{"compound": "ordered Sr₀.₅Ca₀.₅RuO₃", "space_group": "I-42m, #121", "method": "DFT-r2SCAN", "lattice constant a [Å]": 5.561, "unit-cell parameter c [Å]": 7.637, "ρ [g/cm³]": 5.987, "average nearest-neighbour interatomic distance [Å]": 2.059, "shortest Sr–neighbor distance in the first coordination shell [Å]": 2.499, "longest Sr bond length in the first coordination shell [Å]": 3.036}
{"compound": "Ti3NbSi8", "space_group": "C222", "method": "optB86b-vdW", "DOS near EF (about ±0.4 eV) [states/eV per atom]": 0.293}
{"compound": "ordered Ba₀.₅Sr₀.₅CuO₂", "space_group": "Amm2, #38", "method": "DFT-PBE", "DOS near EF (about ±0.2 eV) [states/eV per atom]": 0.183}
{"compound": "Hg2SSe", "space_group": "Amm2", "method": "rev-vdW-DF2", "wavenumber of the lowest-lying optical phonon at the Brillouin zone centre (negative if imaginary) [1/cm]": 17.27}
{"compound": "ordered Zr₀.₅Hf₀.₅O₂", "space_group": "I4₁/a, #88", "method": "HSE06@PBE", "calculated Eg (direct) [eV]": 6.279}
{"compound": "Ti2Ta2NbIr5", "space_group": "P4/mmm", "method": "DFT-PBEsol", "DOS near EF (about ±0.2 eV) [states/eV per atom]": 0.780}
{"compound": "In₂AuBi intermetallic", "space_group": "F-43m, #216", "method": "DFT-r2SCAN", "E_f [eV/atom]": 0.09}
{"compound": "ordered Sn₀.₂₅Ge₀.₁₂₅Si₀.₆₂₅", "space_group": "P3m1, #156", "method": "r²SCAN+rVV10", "mean atomic volume [A^3/atom]": 23.7}
{"compound": "ordered AlP₀.₆As₀.₄", "space_group": "I-4m2, #119", "method": "DFT-HSE06", "calculated Eg (direct) [eV]": 2.320}
{"compound": "InB₃N₂As₂", "space_group": "Pmm2, #25", "system": "at 4 gigapascals", "method": "rev-vdW-DF2", "calculated band gap [eV]": 0.00}
{"compound": "Cs2NiF6", "space_group": "Fm-3m", "method": "DFT-PBE", "mean atomic volume [A^3/atom]": 20.8}
{"compound": "cobalt silicide (Co₂Si)", "space_group": "I4/mmm, #139", "method": "PET-OMat-S (machine-learned potential)", "E_f [eV/atom]": -0.32, "measured": "Co2Si (Pnma): formation enthalpy = -114 kJ/mol (298 K)"}
{"compound": "SnGeHf2O8", "space_group": "Cmm2", "method": "DFT-r2SCAN", "remark": "doubtful: it includes the strain energy of another functional's geometry", "E_f [eV/atom]": -2.83}
{"compound": "In₃GaNAs₃", "space_group": "R3m, #160", "method": "revTPSS", "DOS near EF (about ±0.2 eV) [states/eV per atom]": 0.135}
{"compound": "Ga2BAs3", "space_group": "Imm2", "system": "-3% biaxial strain in the (010) plane, other dimensions held", "method": "DFT-PBE", "average nearest-neighbour interatomic distance [Å]": 2.195, "shortest As–neighbor distance in the first coordination shell [Å]": 2.069, "longest As bond length in the first coordination shell [Å]": 2.448}
{"compound": "ordered Ge₁.₅Si₁.₅N₄", "space_group": "Pm, #6", "system": "-1.5% uniaxial deformation along [010]", "method": "DFT (LDA)", "remark": "doubtful", "me* [mₑ]": 0.49}